Simulation summary

At the r2SCAN+rVV10 level, monoclinic SrHI2 in C2/m shows a ΔHf of -1.44 eV/atom. At the r2SCAN+U level, CuNiAuO4 in Imma shows a ΔHf of -0.55 eV/atom. At the r²SCAN level, trigonal La2Pt4InSn in P-3m1 shows a ΔHf of -1.01 eV/atom. At the r²SCAN level, rhombohedral KY(SO4)2 in R-3 shows a ΔHf of -2.25 eV/atom. At the r2SCAN+rVV10 level, triclinic C9H14N2O2S in P-1 shows a ΔHf of -0.26 eV/atom. At the r²SCAN level, tetragonal Na5Eu4Si4O16F in I-4 shows a ΔHf of -2.94 eV/atom. According to r²SCAN, orthorhombic Cr2Pt5Al in Pbam has a ΔHf of -0.59 eV/atom. At the r²SCAN level, Ni5Cu3 in Cmmm shows a ΔHf of 0.06 eV/atom. According to r2SCAN+rVV10, C12H13CuN3O6 in P-1 has a ΔHf of -0.28 eV/atom. According to r²SCAN, MgZn2-type TmOs2 has a ΔHf of -0.43 eV/atom. At the r2SCAN+U level, monoclinic Ca2CrVO6 in P21/c shows a ΔHf of -2.86 eV/atom. According to r²SCAN, orthorhombic Y3RuSi3 in Pnma has a ΔHf of -0.88 eV/atom.